Simulation summary

Formula	Symmetry	Method	Total magnetic moment per atom [μ_B/atom]
PuWN₃	R3c	r2SCAN meta-GGA	1.00
ZrRh₄Sn₃	I4/mmm	r2SCAN meta-GGA	0.11
CrN	Pmmn	r2SCAN meta-GGA	0.00
RbNi(CN)₂Cl	I4/mmm	r2SCAN meta-GGA	0.00
Na₂MnGa₂O₆	C2/m	r²SCAN+U	0.00
Mg2MnSe3	Imm2	r²SCAN+rVV10	0.00
Li₃USn₂S₆	C2/m	r2SCAN meta-GGA	0.00
La₄Ni	I4/m	r2SCAN meta-GGA	0.00
Co₃RuS₈	R-3	r2SCAN meta-GGA	0.25
MgZr₂Fe	P4/mmm	r2SCAN meta-GGA	0.08
LiUS₂	R-3m	r2SCAN meta-GGA	0.00
Sc₃Zn₂Ga	P-3m1	r2SCAN meta-GGA	0.00
Sr₆CrN₅	P6₃/mcm	r2SCAN meta-GGA	0.00
Y₄Mg	R-3m	r2SCAN meta-GGA	0.24
CsCrSnS₄	Pm	r²SCAN+rVV10	0.00
Cu₂O₂F	I4/mmm	r2SCAN meta-GGA	0.00
CaRh	Cmcm	r2SCAN meta-GGA	0.00
PdTaF₆	I4/mmm	r2SCAN meta-GGA	0.12
Ag₄Mg₂F₉	C2/c	r2SCAN meta-GGA	0.07
Sr₂CrWO₆	I4/mmm	r²SCAN+U	0.00
Ba₈AgGa₂	C2/m	r2SCAN meta-GGA	0.02
MnCu₂Zn	Fm-3m	r2SCAN meta-GGA	0.99
NpPu2F8	C2/m	r2SCAN meta-GGA	1.36
CaFe2Ga	Pmma	r2SCAN meta-GGA	1.15
NaMn₂Cr₃S₈	R3m	r2SCAN meta-GGA	0.50
TiZn₂	Fd-3m	r2SCAN meta-GGA	0.45
EuGaN	P4/nmm	r2SCAN meta-GGA	0.00
Rb₆CuSi₂O₈	P-1	r2SCAN meta-GGA	0.00
CaBiRh2O6	R3	r2SCAN meta-GGA	0.07
Cr₂MnFe	F-43m	r2SCAN meta-GGA	0.75
Sc3B4	Immm	r2SCAN meta-GGA	0.12
MnRh₂Pt₃	C2/c	r2SCAN meta-GGA	0.00